First-principles data

* rhombohedral CO₂ in No. 167, at 2 GPa: rVV10 (remark: doubtful) orientationally averaged effective hole mass (harmonic average) 3.909 m₀
* TlGaF6 in R-3, +3% biaxial strain in the (0001) plane: TASK (remark: doubtful) orientationally averaged effective hole mass (harmonic average) 2.523 m₀